{"compound": "ZrRh", "space_group": "Pm-3m, #221", "experiment": "ZrRh (phase not stated): band gap = 0 eV (a metal, no gap)", "method": "DFT-LDA", "computed band gap [eV]": 0.00}
{"compound": "Fe", "space_group": "I4/mmm, #139", "experiment": "Fe (α, Im-3m): bulk modulus = 170 GPa", "method": "EAM (force field)", "remark": "doubtful", "bulk modulus B0 [GPa]": 102}